First-principles data

## Al$_{2}$CdTe$_{4}$ (I-42m, No. 121)
r2SCAN+rVV10 results
net spin moment: 0.00 Bohr magnetons per atom

## potassium tetrafluoroborate (I-42m, No. 121)
GGA-PBEsol results
static ε$_{r}$: 4.4